DFT results

Q: What does r2SCAN+rVV10 give for gallium monosulfide [R$\bar{3}$m, rhombohedral]?
A: The phonon free energy F$_{ph}$(50 K) is 41 meV/atom, the phonon free energy F$_{ph}$(100 K) is 38 meV/atom, the phonon free energy F$_{ph}$(200 K) is 23 meV/atom, the phonon free energy F$_{ph}$(298 K) is -2 meV/atom, the phonon free energy F$_{ph}$(600 K) is -119 meV/atom and the phonon free energy F$_{ph}$(1000 K) is -334 meV/atom.